low-cristobalite SiO2(101) (single-silanol coverage: 4.9 nm⁻²), band of the rock of CH3 bonded to C (the highest in wavenumber of 5 such; one mode per cell) at the reacting site after the step O-HfCl3* + tBuOH → O-HfCl2(OtBu)* + HCl (earlier: HfCl4 binds at O-H and loses Cl as HCl), A_cell = 1.6 nm² by r²SCAN+rVV10 (remark: such values missed their lab check in r2SCAN+rVV10; the product may have lower forms) -> vibrational frequency in the harmonic approximation 1187 cm-1